Computed values

Q: What does Meep, on r2SCAN with the gap of G₀W₀@r2SCAN give for rhombohedral bismuth tin sulfide (Bi2SnS4) [#166] (gap: G0W0, wavelength: 365, period: 100, width: 30, height: 150)?
A: The wire-grid polarizer extinction ratio at 365 nm is 49.2 dB and the WGP transmittance at 365 nm is 58 %.

Q: What does Meep, on r2SCAN give for cubic yttrium magnesium nitride (Y3MgN) [#221]?
A: The wire-grid polarizer extinction ratio at 365 nm is 23.4 dB and the WGP transmittance at 365 nm is 65 %.

Task: estimate the Meep, on r2SCAN result for orthorhombic niobium rhenium boride (NbRe2B) [#63].
Answer: wire-grid polarizer extinction ratio at 365 nm 45.2 dB and WGP transmittance at 365 nm 61 %

Q: What does Meep, on r2SCAN give for Dy4PbSb3 [Pm-3m]?
A: The wire-grid polarizer extinction ratio at 365 nm is 26.2 dB and the WGP transmittance at 365 nm is 66 %.

Q: What does Meep, on PBEsol give for Hf5OsGe3 [P63/mcm] (gap: HSE06, wavelength: 365, period: 100, width: 30, height: 150)?
A: The wire-grid polarizer extinction ratio at 365 nm is 34.7 dB and the WGP transmittance at 365 nm is 65 %.

Task: estimate the Meep, on r2SCAN with the gap of HSE06 result for rhombohedral GaGe2As [#160].
Answer: wire-grid polarizer extinction ratio at 365 nm 32.2 dB and WGP transmittance at 365 nm 62 %

Task: estimate the Meep, on r2SCAN result for cubic intermetallic TiNbRe2 [#225].
Answer: wire-grid polarizer extinction ratio at 365 nm 51.1 dB and WGP transmittance at 365 nm 57 %

Q: What does Meep, on r2SCAN give for W12Si23Bi4As [P4/nmm] (gap: HSE06, wavelength: 365, period: 100, width: 30, height: 200) (remark: a lower bound)?
A: The wire-grid polarizer extinction ratio at 365 nm is 67.0 dB.

Q: What does Meep, on r2SCAN give for W3MoAl4B4 [Amm2] (remark: a lower bound)?
A: The wire-grid polarizer extinction ratio at 365 nm is 67.6 dB.

Task: estimate the an index that was given by hand result for rhombohedral TlPb2LaSnSe4S [#160] (gap: HSE06, wavelength: 365, period: 100, width: 30, height: 150) (remark: a lower bound, with an index that was given by hand).
Answer: wire-grid polarizer extinction ratio at 365 nm 67.6 dB

Task: estimate the Meep, on r2SCAN result for orthorhombic samarium thorium phosphide (Sm3ThP4) [#65].
Answer: wire-grid polarizer extinction ratio at 365 nm 23.4 dB and WGP transmittance at 365 nm 67 %

Task: estimate the Meep, on r2SCAN result for rhombohedral InGa2AlBi2Sb2 [#160] (remark: a lower bound).
Answer: wire-grid polarizer extinction ratio at 365 nm 67.6 dB

Q: What does Meep, on r2SCAN give for tetragonal lanthanum aluminum oxide (La4Al3O10) [#139]?
A: The wire-grid polarizer extinction ratio at 365 nm is 1.9 dB and the WGP transmittance at 365 nm is 89 %.

Task: estimate the Meep, on r2SCAN+U with the gap of HSE06 result for T′-La2CuO4.
Answer: wire-grid polarizer extinction ratio at 365 nm 7.5 dB and WGP transmittance at 365 nm 80 %

Q: What does Meep, on r2SCAN with the gap of HSE06 give for orthorhombic manganese cobalt silicide (MnCoSi4) [#64]?
A: The wire-grid polarizer extinction ratio at 365 nm is 48.9 dB and the WGP transmittance at 365 nm is 59 %.

Q: What does Meep, on r2SCAN+D4 give for C49 HfSi2 [#63]?
A: The wire-grid polarizer extinction ratio at 365 nm is 42.4 dB and the WGP transmittance at 365 nm is 62 %.